First-principles data

[HSE] RbTlO (C2/m), (110) surface, 10.6 Å film: theoretical smallest direct gap = 2.370 eV
[HSE06+D3(BJ)] AuGaBrI3 (P1), sheet, 1 layer: theoretical smallest direct gap = 3.425 eV
[HSE12] (100) Pb3Sn2Se2Te3 surface (C2/m, no. 12), 19.1-Å-thick slab: theoretical smallest direct gap = 0.621 eV
[HISS+SOC] Al5P2As3 (C2, no. 5): theoretical smallest direct gap = 2.853 eV